Simulation summary

Formula	Symmetry	Case	Method	Result
SnSi2Ge3	Cm	Cm site ordering	DFT (PBE)	calculated energy band gap 0.00 eV
titanium sulfide TiS2	-	two-dimensional crystal, at the lattice parameters of HfS2	DFT-LDA	electron affinity χ 5.77 eV